Computed values

* diamond cubic elemental silicon(111) surface [Fd-3m, cubic], H-terminated 9.4 Å slab: PET-OMat-S (machine-learned potential) surface energy relative to the bulk and H2 molecules 0.063 J/m²
* 3C-SiC [F-43m], (110) surface, 9.3 Å film, hydrogen-capped: GGA-PBE surface energy relative to the bulk and H2 molecules -0.108 J/m²